Calculated properties

Calculations on triclinic C$_{9}$H$_{5}$N in P$\bar{1}$, #2 (under 0.5 GPa pressure) with AK13 (remark: doubtful) yield a CBM effective mass of 4.59 m_e.
With rVV10, we obtain for triclinic C$_{34}$H$_{20}$F$_{4}$O$_{2}$ in P$\bar{1}$, #2 (under 3 GPa pressure) (remark: doubtful) a CBM effective mass of 1.83 m_e.